formula & system & theory & remark & result \\
\hline
amorphous Al$_2$O$_3$ with 7.2 OH/nm² & reaction GeH4 → GeH3* + H* (with the H going to the surface's O), cell footprint 1.11 nm² & optB88-vdW//r2SCAN+rVV10 & not checked against measurements; one patch of a glass that a learned potential made; the slab has a lower form & reaction energy (from the separated reactants to the adsorbed products, with the surface annealed) 0.12 eV \\
a-Si$_4$O$_5$N$_2$ & reaction Si-N + HF → Si-F + H-N of one molecule with one Si-N bond, site-averaged over 3 representative bonds & r2SCAN+rVV10 & this method missed its lab check on reaction energies; a learned potential made the glass; at some sites the attacked bond doesn't fully break & reaction energy (from the free gas and the empty glass, negative if favourable) 0.09 eV \\
transfer of one hydrogen atom from adsorbed MoO(NH$_2$)(OH) to the Mo/N-terminated β-Mo$_2$N(001) surface to leave adsorbed MoO(NH)(OH) & - & r2SCAN+rVV10//rev-vdW-DF2 & this method puts whole depositions too far uphill & reaction energy (each species adsorbed separately) 0.19 eV \\
amorphous HfO2 with 6.7 F per nm² & reaction BuSH → SBu* + H* (by S-H scission; BuSH = butanethiol), 1.19 nm² cell & HSE06-D3(BJ)//r2SCAN+rVV10 & not checked against measurements; one patch of a glass that a learned potential made; the slab has a lower form & reaction energy (from the separated reactants to the adsorbed products) -0.80 eV \\